Calculations on Sr2Ba3CaN2Sb2 in Fmmm with CAM-B3LYP (remark: doubtful: it includes the strain energy of another functional's geometry) yield an alloy formation enthalpy from the P4/mmm parent compounds SrCa$_{2}$NSb and SrBa$_{2}$NSb of 22.02 meV/atom.
Calculations on SrBaCaNSb in Pmmm with r2SCAN+D3(BJ)-ATM yield an alloy formation enthalpy from the P4/mmm parent compounds SrCa$_{2}$NSb and SrBa$_{2}$NSb of 43.80 meV/atom.